Q: What does r²SCAN give for Co3NiSe4S4 in C2/m (remark: doubtful: it includes the strain energy of another functional's geometry)?
A: The energy of mixing from Co3NiSe8 and Co3NiS8 in the C2/m structure is -0.196 meV/atom.

Q: What does r²SCAN give for Co<sub>3</sub>NiSe<sub>7</sub>S in Cm (remark: doubtful: it includes the strain energy of another functional's geometry)?
A: The energy of mixing from Co3NiSe8 and Co3NiS8 in the C2/m structure is 1.900 meV/atom.